Simulation summary

We ran HSE06-D3(BJ)//r2SCAN+rVV10 on the etch step (*O)3Si(OH) + HF(g) + H2O(g) → (*O)2SiF(OH) + *OH + H2O(g) (HF breaking the Si-O back bond, with H2O as the proton's relay) on amorphous SiO2 surface with 1.4 free OH/nm² (Si site, reactant r(Si-O) = 1.62, 1.63, 1.65, 1.66 Å, rupture of the 1.66 Å bond, A_cell = 1.45 nm²) (remark: one patch of a glass that a learned potential made; one site of one small amorphous model; other bonds change too; the surface is metastable, as it has a lower form) and found that its calculated band gap E_g of the thin slab after reaction (surface states included, any gas-phase product removed) is 6.85 eV, its highest occupied energy level of the slab relative to vacuum after the reaction step and removal of any gaseous product is -8.40 eV and its E_LUMO − E_vac of the slab (after the step, any gaseous product desorbed) is -1.55 eV. We ran HSE06-D3(BJ)//r2SCAN+rVV10 on the etch step (*Si)3Si(CH3) + HF(g) → (*Si)2SiF(CH3) + *SiH (HF breaking the Si-Si back bond) on CH3/Si(111) at 1 ML coverage (one CH3 on every topmost Si) (supercell cross-section 1.15 nm²) (remark: its k-points omit Γ, so the gap may be too wide) and found that its calculated initial thin-slab band gap including surface states is 1.81 eV, its E_HOMO − E_vac of the slab before reaction is -4.37 eV, its position of the slab's lowest empty level prior to reaction, with the vacuum level set to zero is -2.56 eV, its calculated E_gap (thin slab, incl. surface states, TS) is 1.84 eV and its calculated energy gap E_g of the thin slab with its surface states after reaction, before product desorption is 1.88 eV. When the etch step (*N)2SiF2 + HCl(g) → (*N)SiClF2 + *NH (HCl breaking the Si-N back bond; once the site has reacted with 1 HF; the site also has a dative bond to *NH) on a-Si3N4 surface model with 4.3 NH2 sites and 4.3 NH sites per nm² (at the Si that starts bonded to F at 1.64, F at 1.68, N at 1.86, N at 1.96 and N at 1.97 Å, whose 1.86 Å bond breaks, 1.16 nm² cell) is calculated with r2SCAN+rVV10 (remark: one patch of a glass that a learned potential made; one site of one small amorphous model; the saddle covers only a later part of the step; the surface is metastable, as it has a lower form), the calculated E_gap (thin slab, incl. surface states, TS) is 3.74 eV.